Calculated properties

amorphous indium gallium zinc oxide with an atomic ratio of In:Ga:Zn = 5:1:6, In atom (bonded to 5 O at 2.07 to 2.33 Å), pristine, quenched model 5; r2SCAN with semicore states (remark: such values missed their lab check, which had only other elements; a learned potential made the glass); ¹¹⁵In quadrupolar coupling constant C_Q: -183 MHz
amorphous In-Ga-O with In:Ga = 2:1, In atom (bonded to 5 O at 2.03 to 2.17 Å), pristine, quenched model 7; LAK on r2SCAN geometries (remark: such values missed their lab check, which had only other elements; a learned potential made the glass); ¹¹⁵In quadrupolar coupling constant C_Q: -225 MHz
TaN (tantalum nitride) [P-62m, #189], vacancy-mediated migration of platinum, replacing tantalum, with a tantalum-site vacancy as its partner; r²SCAN (remark: this method missed its lab check; may not be converged with the cell's size); diffusion activation energy at constant vacancy concentration: 3.46 eV
reaction AlH3(N(CH3)3)* → AlH2(N(CH3)3)* + H* on Al/Ni-terminated NiAl(110) precovered with 3.7 (Cp) per nm², periodic surface cell of 1.64 square nanometres; harmonic transition-state theory on RPBE//rev-vdW-DF2 (remark: the layer rearranges into a higher form than its reference, and a lower one may exist; may be too fast, as any rise to the separated fragments isn't counted); log10(reaction probability per collision from the gas) at 300 °C, site blocking by the layer ignored: -7.8
anatase titanium dioxide [I41/amd, #141], manganese dopant on a titanium site, total spin moment of 4 μB in the -1 charge state and 5 μB in the -2 charge state; HSE06 (remark: the carrier changes its orbital on the way; the host also self-traps holes; from an extrapolated curve; such barriers missed their lab check, and real ones can be far lower); classical hole capture barrier at charge -2 from the configuration coordinate diagram: 0.35 eV; nonradiative hole capture barrier in the Marcus approximation, charge state -2 before capture: 0.68 eV
RuAl [Pm-3m], Ir on Al's site, rich limits set by the pure elements or spontaneous vacancies, ignoring other compounds; optB86b-vdW on r2SCAN geometries (remark: not checked against measurements); solution energy of Ir under Ru-rich conditions, relative to bulk Ir: 0.87 eV; solution energy of Ir under Al-rich conditions, relative to bulk Ir: 2.13 eV
rutile germania, gallium-gallium pair (Ga_{Ge}–Ga_{Ge}), charge 0, spin 1, about Cs symmetry, nucleus: O with 3 Ge at 1.89 to 1.90 Å, 4.9 Å from the atom with the most spin, mean of 2 alike; DD-PBE0 on HSE06 geometries; isotropic part of the ¹⁷O hyperfine tensor: -2.21 MHz; anisotropic part b of the ¹⁷O hyperfine interaction (A∥ = a_iso + 2b): -2.88 MHz; ¹⁷O NQCC: 7.71 MHz; Voronoi atomic spin population ρ: 0.029 electrons
hexagonal lanthana, nitrogen-aluminum pair (N_{O}–Al_{La}), most stable geometry for each charge state; r²SCAN (remark: the supercell may bias an open shell's anisotropy; not checked against measurements); lowest principal value of the elastic dipole tensor for q = +4, EF = E_VBM (positive = expansive): -0.7 eV; elastic dipole P_mid (intermediate eigenvalue, positive for outward expansion of the crystal), charge +4, EF = VBM: 3.6 eV; most positive principal value of the elastic dipole tensor for charge state +4, Fermi level pinned at the VBM (positive for an expansive defect): 13.7 eV
reaction of SiH(OH)2-NHSiH3 (cluster model of silicon nitride) with HO2⁻ in water that cleaves the Si-N bond of the cluster while leaving the O-O bond of HO2⁻ intact, microsolvated by 3 extra waters, 1 mol/L etchant, associative route; ωB97M-V/C-PCM//B3LYP-D4 (remark: this method missed its lab check); Gibbs energy change ΔG for forming the prereaction complex from the separated reactants at 25 °C: -16.2 kJ mol⁻¹; free energy of the Si–O bond-forming transition state TS1 relative to the isolated reactants at 25 °C: 13.8 kJ mol⁻¹; free-energy difference at 25 °C (first intermediate, an adduct, minus separated reactants): 4.8 kJ mol⁻¹; ΔG‡(TS2, H transfer) measured from the separated reactants at 25 °C: 23.4 kJ mol⁻¹; second-intermediate free energy referenced to the free reactants (adduct, 25 °C): 9.9 kJ mol⁻¹; relative Gibbs energy of TS3 (Si-N scission, 25 °C, separated reactants = 0): 7.6 kJ mol⁻¹
alpha-molybdenum(VI) oxide, bromine dopant on an oxygen site, Wyckoff position 4c, coordinated by 1 Mo at an average distance of 1.67 Å; r2SCAN+rVV10 with HSE06 band edges + a polaron self-interaction correction (remark: a lower state may be missing; this method missed its lab check on levels); no-phonon line energy for hole trapping by the defect in charge state 0: 2.20 eV; reorganization energy for hole capture by the q = 0 defect: 0.56 eV; average phonon energy ⟨ħω⟩ for hole trapping at a defect of charge 0: 81 meV; lower bound on the electron–phonon coupling strength (Huang–Rhys S) for hole capture at defect charge 0: 6.9; classical hole capture barrier (q = 0): 1.21 eV; free-to-bound emission linewidth at room temperature (hole capture in charge state 0): 0.52 eV
luzonite Ga3AlAs4 [P-43m, #215], ruthenium dopant on an aluminum site, ordered alloy, chemical potentials referenced to the elemental phases; rev-vdW-DF2 with HSE06 band edges (remark: not checked against measurements); midgap formation energy: 2.62 eV; energetically most favorable charge state, Fermi level halfway between VBM and CBM: 1 e
the aqueous oxidation of the Si-Ge bond of Si(OH)3-Ge(SiH3)3 (a cluster model of SiGe) by peracetic acid, 3 further explicit waters, etchant at 1 mol/L, multistep oxidation; r2SCAN-D4/SMD//B3LYP-D4 (remark: this method missed its lab check; the change with temperature is unreliable; ωB97M-V's barriers for Ge and SiGe are far above those from measured etch rates); log10 of the reaction rate per bond in 1/s from the Eyring equation at 80 °C with 1 M etchant: 2.4
heavily doped GaP (F-43m) with 1.56% substitution of P by Si ([Si] = 3.9×10²⁰ cm⁻³), neutral dopants on a regular lattice, r2SCAN cell of the dopant-free crystal, SOC off; TASK on r2SCAN geometries (remark: the same calculation in HSE06 missed its lab check); optical effective mass m*_opt (undoped host, rigid bands, same hole concentration): 0.423 mₑ; unscreened plasma frequency ħω_p (rigid-band model of the undoped host, same hole density): 1.12 eV
amorphous In-Ga-Zn oxide (In:Ga:Zn = 5:1:3), metal atom (of those within 4 Å) whose 1s level changes most at interstitial H (charge +1); r²SCAN (remark: such values missed their lab check, which had only other elements; a learned potential made the glass; some sites aren't minima in HSE06; some sites include a lasting rearrangement of the glass); ¹¹⁵In C_Q magnitude (mean of 14 In sites): 222 MHz; minimum magnitude of the ¹¹⁵In quadrupolar coupling constant C_Q over 14 In sites: 78 MHz; ¹¹⁵In quadrupole coupling e²qQ/h (C_Q), largest magnitude among 14 sites occupied by In: 360 MHz; SD (1σ) of abs(C_Q) for ¹¹⁵In over 14 In sites: 78 MHz; mean magnitude of the ¹¹⁵In quadrupolar coupling constant C_Q over the 9 sites coordinated by 5 O: 263 MHz; mean magnitude of the ¹¹⁵In quadrupolar coupling constant C_Q over the 5 sites coordinated by 6 O: 150 MHz
antipolar orthorhombic (Pbca) HfO2 with Sr on 6.25% of the cation sites and compensating vacancies on 3.12% of the O sites, with the dopants filling adjacent cation planes in turn, normal to the polar phase's c axis, stress-free, Hf30Sr2O62 cell; HSE06 on r2SCAN+rVV10 geometries (remark: not checked against measurements); calculated band gap Eg (counting any defect levels): 5.53 eV
amorphous In-Ga-O with In:Ga = 1:5, O atom (neighbours Ga at 1.88 Å (which has 4 O), Ga at 1.89 Å (4 O), Ga at 1.98 Å (4 O); 2.21 Å from the defect) at an O vacancy (charge +2; the missing O was bonded to 1 In and 2 Ga; nearest metals Ga at 2.1 Å, Ga at 2.4 Å, In at 2.5 Å, Ga at 3.6 Å and Ga at 3.6 Å), 1 eV broadening, energies calibrated against the measured ZnO peak; r2SCAN with half a core hole (remark: not checked against measurements; a learned potential made the glass; includes a lasting rearrangement of the glass); O K-edge σ_abs at peak 1 of 2: 1.35 Mb; O K-edge absorption cross section at the 2nd of 2 peaks: 1.13 Mb
Ni(tmeda) adsorbed on Ni/Si-terminated NiSi(010) (axes b < a < c), tmeda: tetramethylethylenediamine; optB88-vdW//rev-vdW-DF2 (remark: the same calculation in rev-vdW-DF2 missed its lab check); formation energy taking Ni(s), CH4(g), NH3(g) and H2(g) as the reference states: 3.41 eV
InN (indium nitride), vanadium dopant on an indium site, charge state +2, free-carrier scattering neglected, defect concentration 1 × 10²⁰ cm⁻³; PBEsol (partly with r2SCAN force constants) + T-matrix and Boltzmann transport (remark: the same calculation in r2SCAN missed its lab check on dopants that give free carriers; the defect's scattering is probably a little low; the change in the bonds probably reaches beyond the atoms calculated; from a small supercell, whose images affect the defect strongly; the host's gap nearly or wholly closes in this functional); in-plane (⊥ c) lattice thermal conductivity at room temperature: 54.8 W/mK; c-axis lattice thermal conductivity κL at room temperature: 57.7 W/mK
Rh (rhodium metal) [Fm-3m, #225], surface step with line direction [1-10] on the (110) plane, vicinal model: unreconstructed (3 3 -1), single-height steps, terrace width = 5.7 Å; LDA on rescaled PBEsol geometries (remark: the same calculation in r2SCAN+rVV10 missed its lab check; not converged with the slab's thickness or the k-mesh); E_step per period along the step: 6 meV; ledge energy per unit length: 2.2 meV/Å
hydroxylated wurtzite-phase ZnO(10-10) carrying 3.0 terminal and 3.0 bridging OH with 3.0 co-adsorbed H2O per nm², C atom (in C3H9Si; bonded to 3 H and Si; one of 3 alike) of reacted SiMe3Cl (split into C3H10OSi (with OH from the slab, with no bond to the surface) and Cl (on Zn)), coverage 0.75 × 10¹⁴ cm⁻²; r2SCAN ΔSCF on r2SCAN+rVV10 geometries (remark: not checked against measurements; other products may be lower); core-level shift (CLS) of C 1s relative to the C atom with 3 H and one Si as nearest neighbors in the free Me3SiCl molecule: -1.28 eV; initial-state C 1s binding energy shift vs. C bonded to 3 H and Si in gas-phase SiMe3Cl: -0.32 eV; final-state contribution to the C 1s core-level shift vs. C bonded to 3 H and Si in gas-phase SiMe3Cl: -0.96 eV
clean (10-10)-oriented GaN surface, N atom (bonded to 2 C, and to Ga of the surface) of intact adsorbed pyridine, coverage 1.01 × 10¹⁴ cm⁻²; r2SCAN ΔSCF on r2SCAN+rVV10 geometries (remark: its lab check passed, but had no case like this; less sure, as electrons probably drifted into a level that the hole pulls down); N 1s core ionization energy (relative to the vacuum level of the surface with no adsorbate, calibrated using one experimental peak): 405.53 eV; XPS chemical shift of N 1s from the substrate component: 3.74 eV; final-state contribution to the N 1s core-level shift relative to the substrate peak: 1.11 eV
quartz (silica) [P3221, #154], gallium-carbon pair (Ga_{Si}–C_{O}), most stable geometry for each charge state; HSE06 (remark: not checked against measurements); relaxation volume in charge state -1 with the Fermi level at the valence band maximum: 22.7 Å3; V_rel (q = -1, EF = CBM): 5.9 Å3
breaking of the Si-Si bond in Si(NH2)3-SiH3 by HF2⁻ in water (silicon-rich nitride modelled as a cluster), microsolvated by 3 extra waters, 1 mol/L etchant, associative route; ωB97M-V/SMD//B3LYP-D4 (remark: this method missed its lab check); INT3 ΔEel vs. isolated reactants (bond broken, new group bound to the centre): -116.2 kJ mol⁻¹; ΔE_elec of hydrogen-transfer TS4 relative to infinitely separated reactants: -73.1 kJ mol⁻¹; electronic energy of the exit-channel complex relative to the separated-reactant asymptote: -207.5 kJ mol⁻¹
amorphous Ga-Zn-O with Ga:Zn = 1:2, O atom (bonded to 4 Zn; 3.34 Å from the defect) at interstitial H (charge -1; as a hydroxyl; nearest metals Zn at 2.4 Å, Zn at 2.4 Å, Zn at 2.4 Å, Zn at 2.7 Å and Ga at 2.9 Å); r²SCAN (remark: such values missed their lab check; a learned potential made the glass; it may ionize in a larger cell; metals trap two of the electrons, and in HSE06 such forms are almost never as stable as charge +1; includes a lasting rearrangement of the glass); NQCC C_Q for ¹⁷O: -1.20 MHz; EFG asymmetry parameter η: 0.83
aqueous cleavage of the Si-O bond of Si(C(CH3)3)(OH)2-OSiH3 (a cluster model of a low-k film or a silane's monolayer) by water, associative mechanism, in pure water, 3 extra water molecules treated explicitly; r2SCAN-D4/SMD//B3LYP-D4 (remark: this method missed its lab check); free energy of activation ΔG_act (25 °C, max. rise from reactants or any prior minimum): 105.1 kJ mol⁻¹; log₁₀(k_TST/s⁻¹) per bond (pure H₂O, 25 °C): -5.6
subsurface interstitial N under the ferromagnetic Co(0001) surface, the most weakly bound atom of an adsorbed layer of 4.2 N atoms/nm² (2 per cell), with the others left on the surface, most stable site up to 2.15 Å deep; RPBE on rescaled rev-vdW-DF2 geometries (remark: the same calculation in rev-vdW-DF2 missed its lab check on pure metals); relative energy vs. surface N: 0.96 eV
oxidation of the Si–Si bond in the silicon cluster model SiH2F-SiH3 by ClO⁻ in aqueous solution, 3 extra explicit H2O, [etchant] = 1 M, multistep oxidation pathway; PBE0-D3(BJ)/SMD//B3LYP-D4 (remark: this method missed its lab check); Gibbs energy change ΔG for forming the prereaction complex from the separated reactants at 25 °C: 38.6 kJ mol⁻¹; Gibbs free energy change for forming the intermediate adduct from the separated reactants at 25 °C: -3.5 kJ mol⁻¹; Gibbs energy of the second transition state relative to the separated reactants (Si-O forms, Si-Si breaks and O-Cl breaks, 25 °C): 16.9 kJ/mol; ΔGPC relative to isolated reactants (T = 25 °C): -463.9 kJ mol⁻¹
rupture of the Si–N linkage of Si(NH2)3–NH2 (a molecular model of silicon nitride) on reaction with the F⁻ ion in water, microsolvated by 2 extra waters, 1 mol/L etchant, associative route; LC-ωPBE-D3(BJ)/SMD//B3LYP-D4 (remark: this method missed its lab check); Gibbs energy change ΔG for forming the prereaction complex from the separated reactants at 25 °C: 30.3 kJ mol⁻¹; free energy of the Si–F bond-forming transition state TS1 relative to the isolated reactants at 25 °C: 74.3 kJ mol⁻¹; free-energy difference at 25 °C (first intermediate, an adduct, minus separated reactants): 52.6 kJ mol⁻¹; ΔG‡(TS2, H transfer) measured from the separated reactants at 25 °C: 50.9 kJ mol⁻¹; second-intermediate free energy referenced to the free reactants (adduct, 25 °C): 42.1 kJ mol⁻¹; relative Gibbs energy of TS3 (Si-N scission, 25 °C, separated reactants = 0): 72.5 kJ mol⁻¹
amorphous In-Zn-O with In:Zn = 5:1, O atom (bonded to 4 In; 3.37 Å from the defect) at an O vacancy with one H 2.8 Å away (charge -1; as H on metal; the missing O was bonded to 3 In; the metals nearest to the vacant site are In at 1.5 Å, In at 1.9 Å, In at 2.3 Å, In at 2.8 Å and In at 3.4 Å); LAK on r2SCAN geometries (remark: such values missed their lab check; a learned potential made the glass; metals trap two of the electrons, and in HSE06 such forms are almost never as stable as charge +1); NQCC C_Q for ¹⁷O: 0.89 MHz
amorphous In-Ga oxide (In:Ga = 1:1), In atom (bonded to 6 O at 2.17 to 2.30 Å), defect-free, quenched sample 8; LAK on r2SCAN geometries (remark: such values missed their lab check, which had only other elements; a learned potential made the glass); ¹¹⁵In quadrupolar coupling constant C_Q: -191 MHz
In on Ti's site in amorphous Ti42Si8N50, mean over sites; r²SCAN (remark: not checked against measurements; a learned potential made the glass; some hops differ from the host atom's; other atoms move most in some hops; sites were chosen for an easy hop of the host's atom); vacancy-hop activation energy relative to Ti self-diffusion (migration barrier difference minus binding energy): -0.94 eV
surface reaction CHCHCCHCHCHC_ads → CCHCHCHC_ads + C2H2_ads over Pt(111); rev-vdW-DF2 (remark: not checked against measurements); reaction energy with each species adsorbed separately: -0.02 eV